O-vacancy–2H complex near the interface of a SiO2 overlayer on the polar GaN faces, interface 1 between GaN (Ga face, (0001)) and amorphous SiO2, 0.7 Å into the SiO2
functional: r2SCAN meta-GGA
remark: one site in one model; the same calculation in HSE06 missed its lab check
transition level above valence band of GaN (+2/0): 1.22 eV

missing nitrogen atom with 2 added hydrogen atoms near the GaN(0001)/Al2SiO5 interface, at a depth of 1.5 Å in GaN, measured from interface 1 between its Ga face (0001) and Al2SiO5
functional: HISS
remark: one site in one model; a metastable level in HSE06; includes a wider rearrangement of the stack; its depth differs with its charge; the same calculation in HSE06 missed its lab check
transition level above valence band of GaN (+2/+1): 1.46 eV